Calculated properties

According to DFT (r2SCAN), an O atom (bonded to 1 In, 1 Ga and 1 Zn; 2.36 Å from the defect) at an O vacancy holding one H (charge -1; as H on metal; the missing O was bonded to 2 Ga and 1 Zn; nearest metals Ga at 1.6 Å, Zn at 1.7 Å, Ga at 2.1 Å, Ga at 3.1 Å and Zn at 3.5 Å) in InGaZnO<sub>4</sub> (amorphous, quench rate = 3 K/ps) (remark: such values missed their lab check; a learned potential made the glass; it may ionize in a larger cell; metals trap two of the electrons, and in HSE06 such forms are almost never as stable as charge +1; the sign means little, as η is near 1) has an electric quadrupole coupling constant C_Q of the O-17 nucleus of -4.26 MHz and an asymmetry parameter of the nuclear quadrupole interaction of 0.90.
According to LAK on r2SCAN geometries, an O atom (bonded to 4 In; 2.65 Å from the defect) at an O vacancy holding two H (charge +2; as one H on metal and a hydroxyl; the missing O was bonded to 1 In and 3 Zn; nearest metals In at 2.0 Å, Zn at 2.1 Å, Zn at 2.3 Å, Zn at 2.8 Å and Zn at 3.1 Å) in amorphous In-Ga-Zn-O (In:Ga:Zn = 3:1:1) (remark: such values missed their lab check; a learned potential made the glass) has an electric quadrupole coupling constant C_Q of the O-17 nucleus of 3.32 MHz.
According to HSE06 on r2SCAN geometries, an O atom (bonded to 2 In and 1 Ga at 1.84 to 2.15 Å) in amorphous In-Ga-Zn oxide (In:Ga:Zn = 2:1:1) (defect-free, quenched sample 3) (remark: such values missed their lab check; a learned potential made the glass) has an electric quadrupole coupling constant C_Q of the O-17 nucleus of 6.05 MHz.
At the LAK on r2SCAN geometries level, an O atom (bonded to 1 Ga and 2 Zn; 3.63 Å from the defect) at interstitial H (charge -1; as H on metal; nearest metals Zn at 1.6 Å, Zn at 1.8 Å, Zn at 1.9 Å, Zn at 3.3 Å and Zn at 3.4 Å) in amorphous oxide of Ga and Zn in the atomic ratio 1:5 (remark: such values missed their lab check; a learned potential made the glass; usually not the lowest form at this charge; the sign means little, as η is near 1) shows an electric quadrupole coupling constant C_Q of the O-17 nucleus of -4.82 MHz.